Calculated properties

Crystal, Symmetry, Method, 400–700 nm absorption cross section per volume of a sphere in water in the small-particle limit [μm²/μm³], 700–1350 nm absorption cross section per volume of a sphere in water in the small-particle limit [μm²/μm³]
HfSbTi, P4/nmm, r2SCAN meta-GGA, 15, 5.4
Au₃Ga₇In, R3̄c, r2SCAN meta-GGA, 8.5, 2.4